Calculated properties

Formula & Symmetry & Case & Functional & Remark & ΔE$_{sub}$ [eV] \\
\hline
BeLi$_{2}$SiTe$_{4}$ & I$\bar{4}$ & Al$_{Be}$ defect, substituted fraction x = 1/4 & hybrid DFT (HSE06) & doubtful: it includes the strain energy of another functional's geometry & 0.95 \\
trigonal silver fulminate (AgCNO) & R$\bar{3}$ & Ge$_{C}$ defect, substituted fraction x = 1/6 & DFT-PBEsol & - & 0.51 \\
Cu$_{5}$S$_{7}$Si$_{2}$ & P1 & Zn$_{Si}$ defect, substituted fraction x = 1/4 & DFT (r2SCAN) & - & 0.64 \\
In2GaP2Sb & Cm & Zn substituting for In (next to 3 P and 1 Sb), 1 in 12 & r2SCAN+SOC & - & 0.18 \\
Pt$_{5}$S$_{4}$Se$_{5}$Te & P3m1 & In$_{Pt}$ defect (site 3 of 5), substituted fraction x = 1/15 & r2SCAN+D3(BJ)-ATM & - & 0.09 \\
Sb8Se3 & C2/m & Te substituting for Se (3-fold site), 1 in 9 & r2SCAN+D3(BJ) & - & 0.21 \\
Sb$_{4}$Te$_{3}$ & R$\bar{3}$m & vanadium dopant on a Sb site (6-fold site), substituted fraction x = 1/16 & SCAN+rVV10 & doubtful: it includes the strain energy of another functional's geometry & -0.96 \\
In$_{3}$N$_{7}$Sc$_{4}$ & Imm2 & Pb$_{In}$ defect (site 3 of 3), substituted fraction x = 1/6 & MACE-MPA-0 (machine-learned potential) & - & 2.03 \\
S$_{2}$Se$_{4}$Zr$_{3}$ & - & Bi$_{Se}$ defect (site 1 of 2) in a sheet, substituted fraction x = 1/12 & hybrid DFT (HSE06) & doubtful: it includes the strain energy of another functional's geometry & 3.08 \\
CoGaPdTi & I$\bar{4}$m2 & Ge$_{Ga}$ defect, substituted fraction x = 1/8 & DFT (r2SCAN) & - & 0.46 \\
Ir$_{2}$LaSbSn & Cmme & Ga$_{Sn}$ defect, substituted fraction x = 1/6 & DFT-PBEsol & - & -0.13 \\
α-Ti & - & Au$_{Ti}$ defect, substituted fraction x = 1/36 & DFT-PBEsol & - & -0.89 \\
Ba2HfTe4 & P21/m & V substituting for Hf, 1 in 4 & DFT (LDA) & doubtful: it includes the strain energy of another functional's geometry & 1.78 \\
Cd$_{4}$Hg$_{2}$Se$_{3}$Te$_{3}$ & P3m1 & Au$_{Hg}$ defect (next to 1 Se and 3 Te), substituted fraction x = 1/6 & OFR2 & doubtful: it includes the strain energy of another functional's geometry & 0.63 \\
AlAs$_{2}$Ga$_{4}$Sb$_{3}$ & Cm & Si$_{Sb}$ defect (site 3 of 3), substituted fraction x = 1/9 & DFT-PBEsol & - & 0.69 \\
Hf$_{4}$O & C2/c & Zr$_{Hf}$ defect (14-fold site), substituted fraction x = 1/24 & optB88-vdW & doubtful: it includes the strain energy of another functional's geometry & 0.02 \\
AgTi$_{3}$ & P4/nmm & Li$_{Ag}$ defect, substituted fraction x = 1/8 & PET-OMat-S (machine-learned potential) & - & -0.03 \\
L21 Co$_{2}$FeGa & - & Na$_{Fe}$ defect, substituted fraction x = 1/8 & DFT-PBEsol & - & 2.62 \\
C$_{5}$Cr$_{2}$Hf$_{2}$W & R$\bar{3}$m & vanadium dopant on a W site, substituted fraction x = 1/4 & DFT-PBEsol & - & -1.32 \\
GaLaPd$_{4}$ & Cmmm & Zn$_{Ga}$ defect, substituted fraction x = 1/6 & DFT-PBEsol & - & 0.58 \\
ordered Si$_{0.5}$Ge$_{0.25}$Sn$_{0.25}$ & P1 & As$_{Sn}$ defect (next to 4 Si), substituted fraction x = 1/8 & MACE-MPA-0 (machine-learned potential) & - & -0.53 \\
Sc3Fe8Ga & Cm & Pt substituting for Fe (site 1 of 4), 1 in 24 & GAM & doubtful: it includes the strain energy of another functional's geometry & -1.31 \\
Sb2AsS2 & C2/m & Pd substituting for S (3-fold site), 1 in 12 & hybrid DFT (HSE06) & doubtful: it includes the strain energy of another functional's geometry & 0.56 \\
Mo$_{2}$NbTi & P4/mmm & Ag$_{Mo}$ defect, substituted fraction x = 1/16 & hybrid DFT (HSE06) & doubtful & 0.14 \\
chalcopyrite ZnSiP2 & I-42d & Se substituting for Si, 1 in 8 & SCAN+rVV10 & doubtful: it includes the strain energy of another functional's geometry & 3.26 \\
chalcopyrite CuGaS$_{2}$ & - & Al$_{Cu}$ defect, substituted fraction x = 1/10 & DFT (r2SCAN) & doubtful & 2.27 \\
AuRu$_{2}$Y$_{3}$ & P4/mmm & Cd$_{Au}$ defect, substituted fraction x = 1/4 & hybrid DFT (HSE06) & doubtful: it includes the strain energy of another functional's geometry & 1.04 \\
AsK$_{4}$PZn & R3m & Ba$_{K}$ defect (next to 3 As, 6 K and 1 P), substituted fraction x = 1/16 & PET-OMat-S (machine-learned potential) & - & -0.63 \\
purple plague (Al$_{2}$Au) & Fm$\bar{3}$m & Ru$_{Au}$ defect, substituted fraction x = 1/8 & DFT-PBEsol & - & 0.39 \\
Nb6MoRu & I4/mmm & Au substituting for Ru, 1 in 4 & DFT-PBEsol & - & 0.89 \\
stannite Cu$_{2}$GeSe$_{4}$Zn & - & Al$_{Zn}$ defect, substituted fraction x = 1/4 & r2SCAN+SOC & - & 0.08 \\
CHf$_{4}$N$_{6}$Zr$_{3}$ & Cm & O$_{N}$ defect (site 6 of 6), substituted fraction x = 1/18 & DFT (r2SCAN) & - & -1.25 \\